Neutral oxygen at an interstitial site in Ta2Se3Te (P-6m2, hexagonal) (36-atom supercell, referenced to the pure elements) was studied in r²SCAN+D3(BJ) (remark: doubtful: the cells may differ in a second way, such as a distortion that only some of them made, so their differences needn't come from the stated change), where its formation energy equals -2.37 eV.
Within LDA, the neutral nitrogen vacancy in Zr3TaC2N2 (R-3m, rhombohedral) (32-atom supercell, referenced to the pure elements) (remark: doubtful: it includes the strain energy of another functional's geometry) is found to have a formation energy of 4.27 eV.
Within PBEsol, the neutral titanium vacancy in TiNi7 (Fm-3m, cubic) (supercell of 32 atoms, under titanium-rich conditions) is found to have a formation energy of 2.90 eV.
A neutral Y vacancy in YRh4Si2 (P42/mnm) (28-atom cell, from the pure elements) was studied in LDA (remark: doubtful: it includes the strain energy of another functional's geometry), where its formation energy equals 5.13 eV.
The neutral titanium vacancy (site 5 of 5) in ZrTi7C4 (Pm, monoclinic) (36-atom supercell, referenced to the pure elements) was studied in PBEsol, where its formation energy equals 4.83 eV.
Within r²SCAN-L, a neutral gallium antisite on the silicon site in BaCaGa2Si2 (P6_3/mmc, hexagonal) (36-atom supercell, referenced to the pure elements) (remark: doubtful: it includes the strain energy of another functional's geometry) is found to have a formation energy of -0.23 eV.
Within r2SCAN, neutral oxygen at an interstitial site in Mo3Zn (Pm-3n, cubic) (supercell of 32 atoms, under molybdenum-rich conditions) is found to have a formation energy of 0.04 eV.
Neutral interstitial oxygen in LiSr2AgO4 (P4/mmm, tetragonal) (32-atom supercell, referenced to the pure elements) was studied in SevenNet-l3i5 (machine-learned potential), where its formation energy equals 0.72 eV.
The neutral palladium vacancy (site 2 of 5) in Sc3Pd12Sn (P4/mmm, tetragonal) (32-atom supercell, referenced to the pure elements) was studied in optB88-vdW (remark: doubtful: it includes the strain energy of another functional's geometry), where its formation energy equals 0.98 eV.
Within r²SCAN+SOC, a neutral zinc antisite on the rhodium site in RhZn7 (Fm-3m, cubic) (supercell of 32 atoms, under zinc-rich conditions) is found to have a formation energy of 0.22 eV.
Neutral copper at an interstitial site in Ag2AuGaF6 (C2/m, monoclinic) (30-atom supercell, referenced to the pure elements) was studied in PBEsol, where its formation energy equals 1.31 eV.
Within LDA, a neutral S-on-As antisite in AsS (C2/m) (36-atom cell, As-rich) (remark: doubtful: it includes the strain energy of another functional's geometry) is found to have a formation energy of 0.89 eV.